{"formula": "OH-terminated α-cristobalite SiO₂(101), 4.9 single SiOH/nm²", "case": "reaction O-SiHMe2* + O3 → O-SiMe2(OOOH)* (oxidant's insertion; following O-H* + SiH2Me2 → O-SiHMe2* + H2; the grafted Si is bonded to one O of the surface), 1.63 nm² surface cell", "xc": "transition-state theory on r²SCAN+rVV10", "remark": "not checked against measurements; one determinant describes ozone poorly", "log10 of the rate of crossing the barrier in s⁻¹ (from the gas at 1 Torr, per free site, 300 °C)": 4.8, "log10 of the rate of crossing the barrier in s⁻¹ (from the gas at 1 Torr, per free site, 400 °C)": 4.4}